* Rh(100) with adsorbed SiHSiH: rev-vdW-DF2 (remark: an adsorbate has partly split) shortest adsorbate-to-substrate Si–Rh bond distance 2.37 Å, Si-H bond length of the adsorbed species 1.50 Å, Si-Si bond length of the adsorbed species 2.88 Å